First-principles data

| Crystal | Space group | Functional | Result |
|---|---|---|---|
| C₆H₄CuN₆O₄ | C2/m, No. 12 | r²SCAN+rVV10 | shear modulus of elasticity 8.8 GPa; E 23.3 GPa; Poisson's ratio (μ) 0.32; crystal density 1.95 g cm⁻³; hydrostatic bulk modulus 17.7 GPa; elastic anisotropy (universal index) 4.1 |
| Zr₆ZnGa | P4/mmm, No. 123 | r²SCAN | ε_2^inter(0.5 eV) 66; ε_2^inter(0.75 eV) 61; ε_2^inter(1 eV) 53; ε_2^inter(1.25 eV) 43; ε_2^inter(1.5 eV) 35; ε_2^inter(2 eV) 23 |
| Mn₃FeO₈ | R-3m, No. 166 | r²SCAN+U+rVV10 | average Bader volume per Mn atom 6.7 Å^3; average Bader volume per Fe atom 6.8 Å^3; average Bader volume per O atom 12.2 Å^3 |
| Fe₄Rh | C2/m, No. 12 | r²SCAN | formation enthalpy -0.08 eV per atom |